Calculated properties

compound & system & method & volume per cation at the transition state [Å³] & c/a at the transition state & calculated energy band gap (at the transition state) [eV] \\
\hline
w-ZnO:Cd with Cd at 8.33% of cation sites & fully relaxed, one Zn$_{44}$Cd$_{4}$O$_{48}$ SQS, uniform switching through the layered hexagonal (P6_3/mmc) structure & r2SCAN+rVV10 & 23.03 & 1.302 & 1.26 \\